crystal & symmetry & theory & bulk elastic modulus [GPa] & experiment \\
\hline
Rb2W2O7 & P21/c & r²SCAN & 56 & - \\
Be1 Cu2 S4 Si1 & I4̄ & r2SCAN+rVV10 & 97 & - \\
RhPb2 & I4/mcm & r²SCAN & 92 & - \\
Al11 La6 O28 Ta1 & C2 & r²SCAN & 143 & - \\
Si3 Sn1 Zr4 & P2₁/m & r²SCAN & 133 & - \\
MgCu2-type ZrFe₂ & - & r²SCAN & 134 & bulk modulus = 148.2 GPa \\
KFeCr2O8 & C2/m & r2SCAN+U & 32 & - \\
FeIrO4 & I41md & r²SCAN & 223 & - \\
Cr2 O8 Se1 Sn1 & Cmmm & r2SCAN+U & 217 & - \\
Cu2 Te4 Tl2 Zr1 & C2/m & r2SCAN+rVV10 & 40 & - \\
Ta2Mo & I4/mmm & r2SCAN+rVV10 & 228 & - \\
O2 Sc5 & C2/c & r²SCAN & 102 & - \\
Ti8C3N4 & C2/m & r²SCAN & 253 & - \\
Cr2 Fe15 Sm2 & R3̄m & r²SCAN & 134 & - \\
AlSiTe & R-3m & r²SCAN & 24 & - \\
Hf2 K1 Na3 O6 & P6₃/mcm & r²SCAN & 81 & - \\
C1 Ca1 Co1 & P2₁/c & r²SCAN & 109 & - \\
tetragonal chalcocite (copper(I) sulfide) & - & r2SCAN+rVV10 & 108 & - \\
Co3 Pt7 & C2/m & r²SCAN & 241 & - \\
CaPt3Ge & P4mm & r²SCAN & 138 & - \\
B2 Ca3 Pt7 & R3̄m & r²SCAN & 155 & - \\
Co3 Sb8 Th4 & P4̄m2 & r2SCAN+rVV10 & 94 & - \\
Hf2GaN & P63/mmc & r2SCAN+rVV10 & 176 & - \\
Nb2 O13 Te4 & Pc & r²SCAN & 45 & - \\